Calculated properties

r2SCAN predicts that Ta6Nb5Au (Immm) has a width of hyperbolic range of 0.00 eV and a mean interband ε2 from 800 to 2500 nm of 66.
r2SCAN predicts that Cu2PdTe4 (Imma) has a width of hyperbolic range of 0.00 eV and a mean interband ε2 from 800 to 2500 nm of 38.
r2SCAN predicts that Hf2MnAu (P4/mmm) has a width of hyperbolic range of 0.00 eV and a mean interband ε2 from 800 to 2500 nm of 46.
r2SCAN predicts that Sr2AgAu4Zn3 (P-4m2) has a width of hyperbolic range of 0.00 eV and a mean interband ε2 from 800 to 2500 nm of 36.
r2SCAN predicts that Ca2Pt3AgGa4 (P-4m2) has a width of hyperbolic range of 0.00 eV and a mean interband ε2 from 800 to 2500 nm of 47.
r2SCAN gives Ca3NiZn (C2/m) a width of hyperbolic range of 0.00 eV and a mean interband ε2 from 800 to 2500 nm of 32.
r2SCAN gives ScMg8 (I4/mmm) a width of hyperbolic range of 0.00 eV and a mean interband ε2 from 800 to 2500 nm of 67.
r2SCAN predicts that HfTiPd (I4mm) has a width of hyperbolic range of 0.00 eV and a mean interband ε2 from 800 to 2500 nm of 34.
r2SCAN predicts that Mg6Pd2Cu (P-3m1) has a width of hyperbolic range of 0.00 eV and a mean interband ε2 from 800 to 2500 nm of 20.
r2SCAN predicts that MgPdAuGa (Pmmm) has a width of hyperbolic range of 0.00 eV and a mean interband ε2 from 800 to 2500 nm of 16.
r2SCAN gives Pd2PtSn4 (C2/m) a width of hyperbolic range of 0.00 eV and a mean interband ε2 from 800 to 2500 nm of 44.
r2SCAN predicts that Mg8RhIr2 (Immm) has a width of hyperbolic range of 0.00 eV and a mean interband ε2 from 800 to 2500 nm of 34.
r2SCAN predicts that YZr5 (P-62m) has a width of hyperbolic range of 0.00 eV and a mean interband ε2 from 800 to 2500 nm of 47.
r2SCAN gives Hf3Si (I4/mmm) a width of hyperbolic range of 0.00 eV and a mean interband ε2 from 800 to 2500 nm of 44.
r2SCAN predicts that In4Sn3 (R-3m) has a width of hyperbolic range of 0.00 eV and a mean interband ε2 from 800 to 2500 nm of 73.
r2SCAN predicts that CaAu (Pnma) has a width of hyperbolic range of 0.00 eV and a mean interband ε2 from 800 to 2500 nm of 33.